Computed values

interstitial C near the interface of nitrided SiO2 on 4H-SiC(11-20) (0.1 Å into the amorphous SiO2 from interface 2, bonded to 1 H + 1 N + 1 Si at charge +2, bonded to 1 O + 2 Si at charge -2) was studied in HISS (remark: one site in one model; shallow levels aren't counted; the defect moves or rebonds away from this site), where its favored charge state with the Fermi energy at the 4H-SiC VBM equals 2 e and its stable charge state for EF at the 4H-SiC conduction band minimum equals 0.00 e.